Simulation summary

| Formula | Symmetry | Case | Theory | Result | experiment |
|---|---|---|---|---|---|
| trigonal Ti₃Ga₂B₄ | P3̄m1 | (0001) facet | r²SCAN | work function Φ 4.39 eV | - |
| tetragonal Ti₂ReTl | P4/nmm | - | r2SCAN+rVV10 | calculated E_g 0.00 eV | - |
| orthorhombic Ba₂La₆Ni₈Sn₁₅Sb | Pmm2 | - | r²SCAN | volume 24.2 Å³ per atom | - |
| orthorhombic lithium gallium oxide | Pnma | - | HSE | calculated smallest valence-to-conduction band separation at the same k-point 4.97 eV | LiGaO2 (orthorhombic, Pna21): band gap 5.6 eV |